r2SCAN run on TiPdSi2 in Pmc21, (010) surface, 4.8 Å film finished: valence band maximum below the vacuum level = 4.75 eV
rSCAN run on wurtzite InN in P6_3mc, (10-10) slab, 6.2 Å thick film finished: valence band maximum below the vacuum level = 5.44 eV